DFT results

Within r²SCAN, an O atom (bonded to 1 In, 1 Ga and 1 Zn; 2.58 Å from the defect) at interstitial H (charge -1; as a hydroxyl; nearest metals Zn at 2.5 Å, In at 2.6 Å, Zn at 2.6 Å, In at 3.0 Å and Zn at 3.0 Å) in reduced-density amorphous InGaZnO4 (ρ = 4.75 g cm⁻³) (remark: not checked against measurements; a learned potential made the glass; it may ionize in a larger cell; metals trap two of the electrons, and in HSE06 such forms are almost never as stable as charge +1; without the cell's charged background, about 0.2 eV higher per unit of positive charge; with the core hole its sign may differ) is found to have an initial-state O 1s binding-energy shift (relative to its element's mean in the defect-free film) of 0.03 eV and an initial-state O 1s binding-energy shift (relative to the same atom without the defect) of -0.08 eV.
An O atom (bonded to 3 Ga; 2.70 Å from the defect) at interstitial H (charge -1; as H on metal; nearest metals Ga at 1.5 Å, Ga at 2.7 Å, Ga at 2.9 Å, Ga at 3.1 Å and Ga at 3.4 Å) in amorphous Ga2O3 was studied in r²SCAN (remark: not checked against measurements; a learned potential made the glass; usually not the lowest form at this charge; without the cell's charged background, about 0.2 eV higher per unit of positive charge; with the core hole its sign may differ), where its initial-state O 1s binding-energy shift (relative to its element's mean in the defect-free film) equals -0.45 eV and its initial-state O 1s binding-energy shift (relative to the same atom without the defect) equals 0.00 eV.
An O atom (bonded to 2 In and 1 Ga; 2.77 Å from the defect) at interstitial H (charge -1; as H on metal; nearest metals In at 1.9 Å, In at 2.0 Å, In at 3.2 Å, In at 3.4 Å and In at 3.5 Å) in amorphous In-Ga oxide (In:Ga = 3:1) was studied in r²SCAN (remark: not checked against measurements; a learned potential made the glass; usually not the lowest form at this charge; without the cell's charged background, about 0.2 eV higher per unit of positive charge; with the core hole its sign may differ), where its initial-state O 1s binding-energy shift (relative to its element's mean in the defect-free film) equals 0.04 eV and its initial-state O 1s binding-energy shift (relative to the same atom without the defect) equals -0.37 eV.
An O atom (bonded to 3 In and 1 Ga; to 4 In without the defect; 3.78 Å from the defect) at an O vacancy (charge +2; the missing O was bonded to 3 In and 1 Ga; nearest metals In at 2.2 Å, In at 2.3 Å, In at 2.4 Å, Ga at 2.4 Å and In at 3.1 Å) in amorphous In-Ga-Zn oxide (In:Ga:Zn = 4:1:1) was studied in r²SCAN (remark: not checked against measurements; a learned potential made the glass; without the cell's charged background, about 0.2 eV higher per unit of positive charge; with the core hole its sign may differ), where its initial-state O 1s binding-energy shift (relative to its element's mean in the defect-free film) equals 0.26 eV and its initial-state O 1s binding-energy shift (relative to the same atom without the defect) equals 0.53 eV.
Within r²SCAN, an O atom (neighbours Zn at 1.87 Å (which has 4 O), Zn at 1.91 Å (4 O), In at 2.00 Å (5 O)) in non-crystalline In-Zn oxide of metal composition In:Zn = 1:1 (defect-free, melt-quenched sample 1) (remark: not checked against measurements; a learned potential made the glass) is found to have an initial-state O 1s binding-energy shift (relative to its element's mean in the defect-free film) of -0.35 eV.
An O atom (bonded to 4 In; 2.81 Å from the defect) at an O vacancy holding one H (charge +1; as H on metal; the missing O was bonded to 4 In; nearest metals In at 2.2 Å, In at 2.2 Å, In at 2.4 Å, In at 2.6 Å and In at 3.6 Å) in amorphous In2O3 was studied in r²SCAN (remark: not checked against measurements; a learned potential made the glass; includes a lasting rearrangement of the glass; without the cell's charged background, about 0.2 eV higher per unit of positive charge; with the core hole its sign may differ), where its initial-state O 1s binding-energy shift (relative to its element's mean in the defect-free film) equals 0.67 eV and its initial-state O 1s binding-energy shift (relative to the same atom without the defect) equals 0.17 eV.
An O atom (bonded to 2 In, 1 Ga and 1 Zn; 3.88 Å from the defect) at an O vacancy holding one H (charge -1; as H on metal; the missing O was bonded to 3 In; nearest metals In at 1.4 Å, In at 2.1 Å, In at 2.3 Å, Zn at 2.9 Å and Zn at 3.3 Å) in amorphous indium gallium zinc oxide with an atomic ratio of In:Ga:Zn = 4:2:3 was studied in r²SCAN (remark: not checked against measurements; a learned potential made the glass; it may ionize in a larger cell; metals trap two of the electrons, and in HSE06 such forms are almost never as stable as charge +1; without the cell's charged background, about 0.2 eV higher per unit of positive charge; with the core hole its sign may differ), where its initial-state O 1s binding-energy shift (relative to its element's mean in the defect-free film) equals 0.09 eV and its initial-state O 1s binding-energy shift (relative to the same atom without the defect) equals -0.12 eV.
An O atom (bonded to 3 In; to 3 In and 1 Zn without the defect; 2.51 Å from the defect) at an O vacancy (charge 0; the missing O was bonded to 2 In and 1 Ga; nearest metals Ga at 1.5 Å, In at 1.8 Å, In at 2.5 Å, Ga at 3.4 Å and Zn at 3.5 Å) in amorphous In-Ga-Zn oxide (In:Ga:Zn = 3:1:2) was studied in r²SCAN (remark: not checked against measurements; a learned potential made the glass; with the core hole its sign may differ), where its initial-state O 1s binding-energy shift (relative to its element's mean in the defect-free film) equals -0.30 eV and its initial-state O 1s binding-energy shift (relative to the same atom without the defect) equals 0.21 eV.